the gas-phase oxidative addition RhCp + HF → RhHCpF | ωB97X-D3(BJ) | Hirshfeld stockholder charge of the first reactant's rhodium atom 0.23 e | bond distance d(F–H) (reactant 2, reacting bond) 0.93 Å | MBO of the reacting F–H bond in reactant 2 0.97 | q_Hirshfeld(F) in reactant 2 -0.22 e
low-density non-crystalline InGaZnO4 (mass density 5.24 g/cm³), O atom (of a hydroxyl; neighbours Zn at 2.12 Å (which has 4 O), In at 2.29 Å (5 O), In at 2.60 Å (6 O); H at 0.986 Å; 0.99 Å from the defect) at interstitial H (charge +1; as a hydroxyl; nearest metals Zn at 2.6 Å, Zn at 2.6 Å, In at 2.8 Å, In at 2.9 Å and Ga at 3.2 Å), 1 eV broadening, energy scale calibrated to ZnO's measured peak | r2SCAN with half a core hole (remark: such values missed their lab check; a learned potential made the glass) | O K-edge absorption threshold (taken at a cross-section of 0.25 Mb) 532.74 eV | O K-edge absorption centroid position in the 528–548 eV window 539.51 eV | O K-edge XAS peak position (1st of 3 peaks) 535.0 eV | O K-edge NEXAFS peak energy (2nd peak out of 3) 537.4 eV | energy position of peak 3 of 3 in the O K-edge absorption spectrum 539.6 eV
the gas-phase ion-pair formation e⁻ + Ru(vtms)(CO)4 → Ru(vtms)(CO)3⁻ (rearranged) + CO⁺ + e⁻, vtms: vinyltrimethylsilane | ωB97M-V//ωB97X-D3(BJ) (remark: not checked against measurements) | minimum energy thermochemically required for the reaction at 0 K 13.82 eV
aqueous cleavage of the Si-Ge bond of SiH-Ge at a corner of a ten-atom cage cut from silicon and capped with H, as on a (111) face, with Si elsewhere (a cluster model of SiGe) by water, 3 further explicit waters, in pure water, associative path | PBE0-D3(BJ)/SMD//B3LYP-D4 (remark: this method missed its lab check; rough, as its top isn't a saddle; ωB97M-V's barriers for Ge and SiGe are far above those from measured etch rates) | Gibbs energy of activation at 25 °C taken as the largest increase from the reactants or any preceding minimum 124.9 kJ/mol | decadic logarithm of the Eyring–Polanyi rate per bond in s⁻¹ at 25 °C in neat water -9.1
RhSi (Pnma), Ti on Rh's site, rich limits set by the pure elements or spontaneous vacancies, ignoring other compounds | optB86b-vdW on r2SCAN geometries (remark: not checked against measurements) | defect formation energy of dissolved Ti, Rh-rich chemical potentials, bulk Ti reference 0.94 eV | defect formation energy of dissolved Ti, Si-rich chemical potentials, bulk Ti reference -0.63 eV
TiO2(101) (anatase, clean surface), F atom (in ClF2; bonded to Cl; F-Cl 1.64 Å) of reacted ClF3 (split into ClF2 (on O) and F (on Ti)), coverage 0.86 per nm² | r2SCAN ΔSCF on r2SCAN+rVV10 geometries (remark: not checked against measurements; other products may be lower; less sure, as electrons probably drifted into a level that the hole pulls down) | F 1s core-level shift vs. the mean of the 3 F atoms bonded to Cl in gas-phase ClF3 -1.06 eV | final-state component of the F 1s core-level shift (CLS) vs. F bonded to Cl in gas-phase ClF3, mean of 3 such atoms -2.09 eV
α-Al2O3 (R-3c), C on O's site next to Ge on Al's site, in its lowest form at each charge | r²SCAN (remark: not checked against measurements) | V_rel (q = -1, EF = VBM) 9.1 Å3 | relaxation volume in charge state -1 with the Fermi level at the conduction band minimum 1.2 Å3 | dΔE_f/dε for (001) in-plane biaxial strain (positive in tension), q = -1, εF = 0 at the VBM -336 meV/% | rate of change of the formation energy with uniaxial-stress tensile strain along [100], q = -1, Fermi energy at the valence band edge, lowest value over orientations -140 meV/% | maximum strain derivative of the defect formation energy over orientations, uniaxial tension along [100], charge state -1, Fermi level at the VBM -103 meV/%
Si-site-doped SiGe (F-43m) with 7.3×10²⁰ Zn atoms per cm³ (3.12% of that sublattice), ordered alloy, periodic array of neutral dopants, at the undoped r2SCAN lattice, no spin-orbit coupling | TASK on r2SCAN geometries (remark: not checked against measurements) | hole–dopant coupling strength (RMS matrix element × cell volume, Δk = 0.57 Å⁻¹, 0.34 eV from the VBM) 170 eV Å³